Computed values

crystal	space group	theory	Drude plasma energy ħΩ_p [eV]	rms band velocity at the Fermi level [×10⁵ m/s]	figure of merit ρ<sub>0λ</sub> [×10⁻¹⁶ Ω m²]	lowest free-carrier plasma energy [eV]	largest principal plasma frequency [eV]	product of resistivity and electron mean free path along the most favourable axis [×10⁻¹⁶ Ω m²]
K<sub>3</sub>Po<sub>2</sub>S	#189	r²SCAN+rVV10	3.59	6.42	44.3	0.38	6.20	15.7
PbY<sub>5</sub>Te<sub>4</sub>	#87	r²SCAN+rVV10	4.08	6.56	20.7	3.84	4.54	16.6
MgGaBi2	P4/mmm	r²SCAN+rVV10	7.76	10.5	9.14	7.38	8.45	8.40
V4GaC2As	P-6m2	r2SCAN	3.42	3.17	14.4	1.99	3.95	10.8